First-principles data

melt-quenched amorphous Al2O3-doped In2O3 (5 mol% Al2O3) was studied in r²SCAN (remark: a learned potential made the glass), where its ε_s equals 16.1.
melt-quenched amorphous ZnO-SnO2-Ga2O3 (molar ratio 72:20.4:7.5) was studied in r²SCAN (remark: a learned potential made the glass), where its ε_s equals 13.8.
melt-quenched amorphous Te61Si39 was studied in r²SCAN (remark: a learned potential made the glass), where its ε_s equals 11.3.
melt-quenched amorphous Si0.49N0.11H0.4 (ρ = 1.806 g/cm³) was studied in r²SCAN (remark: a learned potential made the glass), where its ε_s equals 7.89.
melt-quenched amorphous HfO2-TiO2-Al2O3 (molar ratio 44.1:42.9:13) was studied in r²SCAN (remark: a learned potential made the glass), where its ε_s equals 19.6.
melt-quenched amorphous La2O3-Al2O3-SrO (molar ratio 44.9:24.6:30.5) was studied in r²SCAN (remark: a learned potential made the glass), where its ε_s equals 18.8.
Within r²SCAN, melt-quenched amorphous Te37Se28Ge20Sb15 (remark: a learned potential made the glass) is found to have an ε_s of 22.1.
amorphous Hf47La28Al25 oxynitride with 35% N was studied in r²SCAN (remark: a learned potential made the glass), where its ε_s equals 21.9.